Computed values

formula & symmetry & system & method & remark & result \\
\hline
layered perovskite O4RuSr2 & - & (001)-oriented surface, 19.0 Å film & LDA & - & density of states within about 0.2 eV of the Fermi level 0.469 states/eV per atom \\
COTi4 & I41md & (110)-oriented surface, 7.4 Å film & LDA & - & density of states within about 0.2 eV of the Fermi level 1.291 states/eV per atom \\
Ni2Si & Fm-3m & (111)-oriented surface, 12.1 Å film & HSE06 & - & density of states within about 0.2 eV of the Fermi level 0.241 states/eV per atom \\
Al2Ni & Immm & (100)-oriented surface, 6.2 Å film & TM & - & density of states within about 0.2 eV of the Fermi level 0.388 states/eV per atom \\
Ir3Rh2 & I4/mmm & (110)-oriented surface, 3.8 Å film & vdW-DF & - & density of states within about 0.2 eV of the Fermi level 1.966 states/eV per atom \\
Sb2Sr & P21/m & (010)-oriented surface, 13.0 Å film & HSE06 & - & density of states within about 0.2 eV of the Fermi level 0.266 states/eV per atom \\
Mg2Pd3Pt & Cmmm & (100)-oriented surface, 6.0 Å film & r2SCAN+SOC & - & density of states within about 0.2 eV of the Fermi level 0.642 states/eV per atom \\
AsCSb2Zr4 & P-3m1 & (11-20)-oriented surface, 5.4 Å film & r2SCAN & - & density of states within about 0.2 eV of the Fermi level 0.417 states/eV per atom \\
AlGa2Pd2 & - & slab cut parallel to the (10-10) plane, about 11 Å thick (on the ordered crystal's own axes) & HSE06 & - & density of states within about 0.2 eV of the Fermi level 0.326 states/eV per atom \\
PdPt4Zn5 & P4/mmm & (110)-oriented surface, 8.0 Å film & r2SCAN & doubtful & density of states within about 0.2 eV of the Fermi level 0.392 states/eV per atom \\
C2HfNTi2 & P3m1 & - & PBEsol & - & density of states within about 0.2 eV of the Fermi level 0.217 states/eV per atom; shear modulus (Hill average) 201.3 GPa; Young's modulus (Hill average) 481.9 GPa; elastic constant C11 528.6 GPa; elastic constant C12 134.3 GPa; elastic constant C13 133.9 GPa \\
AgW5 & Cmmm & - & r2SCAN+SOC & - & density of states within about 0.2 eV of the Fermi level 0.692 states/eV per atom \\
AlHf2Nb & Cmcm & - & r2SCAN & - & density of states within about 0.2 eV of the Fermi level 0.748 states/eV per atom \\
CuPd8 & I4/mmm & - & r2SCAN & - & density of states within about 0.2 eV of the Fermi level 1.495 states/eV per atom \\
Ba2IrO4 & I4/mmm & (100)-oriented surface, 4.0 Å film & r2SCAN & - & density of states within about 0.2 eV of the Fermi level 0.642 states/eV per atom \\
CaNiCN & - & (100) film, about 9 Å thick (on the ordered crystal's own axes), with Pb for the outermost Ca & MS-B86bl & doubtful & density of states within about 0.2 eV of the Fermi level 0.278 states/eV per atom \\
Al5Ni3Pt2 & P4/mmm & (101)-oriented surface, 8.7 Å film & PBEsol & - & density of states within about 0.2 eV of the Fermi level 0.459 states/eV per atom \\
AlGaHf & P4/nmm & (100)-oriented surface, 9.6 Å film & r2SCAN+SOC & - & density of states within about 0.2 eV of the Fermi level 0.548 states/eV per atom \\
AgNiPt2 & P4/mmm & - & optPBE-vdW & - & density of states within about 0.2 eV of the Fermi level 0.996 states/eV per atom; mean Fermi velocity 3.387 10⁵ m/s; spin polarisation near the Fermi level -45.53 %; largest spin moment on one atom 0.754 μB \\
MoRhPt & I4mm & - & HSE06 & - & density of states within about 0.2 eV of the Fermi level 0.624 states/eV per atom; mean Fermi velocity 6.127 10⁵ m/s \\
Au3Co2Hf3 & P-62m & (10-10)-oriented surface, 12.0 Å film & r2SCAN & - & density of states within about 0.2 eV of the Fermi level 0.587 states/eV per atom \\
Ba3Au2Ge4 & C2/m & (110) surface, 8.3 Å film & TM & - & density of states within about 0.2 eV of the Fermi level 0.632 states/eV per atom \\
GaNiZr4 & P4/mcc & (101)-oriented surface, 8.2 Å film & HSE06 & - & density of states within about 0.2 eV of the Fermi level 0.724 states/eV per atom \\
AgPd4 & Immm & (001)-oriented surface, 20.8 Å film & HSE06 & - & density of states within about 0.2 eV of the Fermi level 0.937 states/eV per atom \\
Ge2HfNi2 & I4/mmm & (100)-oriented surface, 3.8 Å film & r2SCAN & - & density of states within about 0.2 eV of the Fermi level 0.619 states/eV per atom \\
Fe2Pd3Ni & - & (100) film, about 12 Å thick ({112} on the underlying tetragonal axes), with Co for the outermost Fe & r2SCAN & doubtful: the cell isn't fully relaxed & density of states within about 0.2 eV of the Fermi level 0.632 states/eV per atom; spin polarisation near the Fermi level -64.81 %; largest spin moment on one atom 3.444 μB \\
IrInO4 & P21/c & (001) surface, 10.5 Å film & TASK & - & density of states within about 0.2 eV of the Fermi level 0.374 states/eV per atom \\
Ca6GePd2 & P-62m & - & r2SCAN+SOC & - & density of states within about 0.2 eV of the Fermi level 0.593 states/eV per atom \\
ZrRhPdAl & I-4m2 & (100) surface, 6.2 Å film & AM05 & - & density of states within about 0.2 eV of the Fermi level 0.697 states/eV per atom \\
Bi2Ca6Pd & - & slab cut parallel to the (10-10) plane, about 7 Å thick (on the ordered crystal's own axes) & PBEsol & - & density of states within about 0.2 eV of the Fermi level 0.542 states/eV per atom \\
InSeTl & - & slab cut parallel to the (100) plane, about 11 Å thick (on the ordered crystal's own axes) & PBEsol & - & density of states within about 0.2 eV of the Fermi level 0.151 states/eV per atom \\
NPTi3 & Cmcm & (110)-oriented surface, 12.1 Å film & BEEF-vdW & - & density of states within about 0.2 eV of the Fermi level 0.691 states/eV per atom \\